DFT results

gaseous Hacnac⁻, doublet, anion of: 4-methylamino-3-penten-2-one by ωB97X-D3(BJ) (remark: more diffuse functions might bind the anion more; the ion is at best metastable) -> unpaired spin population on the CH group from Hirshfeld analysis 0.00, unpaired spin population on oxygen from Hirshfeld analysis 0.17
gaseous Hthd⁺, doublet, cation of: 2,2,6,6-tetramethyl-3,5-heptanedione (enol) by ωB97X-D3(BJ) -> unpaired spin population on the CH group from Hirshfeld analysis 0.59, net Hirshfeld spin on the oxygen centre with no bonded hydrogen neighbours 0.14